When In<sub>4</sub>TeSe<sub>2</sub>S (space group P3m1, trigonal) is calculated with vdW-DF2, the calculated gap between the highest occupied and lowest unoccupied levels is 0.129 eV. We ran LAK on MoCrS<sub>2</sub>Se<sub>2</sub> (space group P3m1, trigonal) and found that its calculated gap between the highest occupied and lowest unoccupied levels is 0.095 eV. We ran optB88-vdW on an Al<sub>As</sub><sup>×</sup> center (next to 4 In) in In<sub>2</sub>GaAl<sub>2</sub>As<sub>5</sub> (space group Cm, monoclinic) (calculated in a cell of 30 atoms) and found that its calculated gap between the highest occupied and lowest unoccupied levels is 0.000 eV. We ran SCAN on Na substituting for Sr in SrB6 (space group Pm-3m) (1 in 8) and found that its calculated gap between the highest occupied and lowest unoccupied levels is 0.000 eV.